orthorhombic MnCoNi$_6$ (Pmm2, No. 25)
functional: DFT (PBE)
net magnetization: 1.09 μB per atom